Computed values

compound  space group  functional  result
BiSrBaO4  I4mm  r²SCAN  unscreened plasma energy of free electrons 2.86 eV; least unscreened plasma energy over polarisations 0.14 eV; lowest plasmon 1.66 eV; interband onset 2.74 eV; width of clear window above plasmon 1.08 eV; sunlight absorbed by an opaque piece 67 %
CaLaPt4Sn2  P-6m2  r²SCAN  plasma frequency 5.15 eV; rms Fermi velocity 6.19 ×10⁵ m/s; resistivity times mean free path 13.0 ×10⁻¹⁶ Ω m²; lowest plasma frequency 4.21 eV; highest plasma frequency 5.56 eV; resistivity times mean free path along best axis 11.4 ×10⁻¹⁶ Ω m²
Cr5CsS8  C2/m  r²SCAN  electron mass (at 24° from [101]) 0.47 m_e; electron mass (along b) 5.9 m_e; electron mass (at 15° from [10−1]) 42 m_e
RhCo5O8  R-3m  r2SCAN+U  mean Bader basin volume (Co) 8.7 Å³; mean Bader basin volume (Rh) 11.5 Å³; mean Bader basin volume (O) 10.3 Å³
GaIr2  C2/m  r²SCAN  permittivity at 633 nm (ε1) -1.2; permittivity at 633 nm (ε2) 30
AuCsBr2F  I4/mmm  r²SCAN  r2SCAN gap without the coupling 0.19 eV
Ag3PoF7  Cm  r²SCAN  formation energy -1.72 eV/atom
Ba3P2O2S6  P-3m1  r2SCAN+rVV10  mean electron effective mass 0.53 m_e